DFT results

According to r2SCAN meta-GGA, Ca2NbO3N in Pca21 has a V/N of 13.5 Å³/atom.

According to r2SCAN meta-GGA, rhombohedral Cd2P2Se6 in #148 has an electron density-of-states effective mass of 0.29 m₀, a smallest principal value of the conduction-band effective mass tensor of 0.16 m₀, a maximum directional electron effective mass of 1.08 m₀, a splitting between the lowest and next conduction bands at the conduction band minimum of 0.81 eV, a DOS effective mass m_d* for holes of 4.71 m₀ and an effective hole mass m_h* along the direction of smallest mass of 0.84 m₀.